[PBEsol ΔSCF on r2SCAN+rVV10 geometries] Ir(111)-(2×2) with 0.25 ML of O in fcc sites, surface Ir atom (bonded to 12 Ir; 3.4 Å below the surface's top heavy atom; one of 16 alike): Ir 4f7/2 XPS peak position on a Fermi-referenced binding-energy scale calibrated with one measured line = 60.88 eV, ΔBE(Ir 4f7/2) vs. the substrate peak = 0.08 eV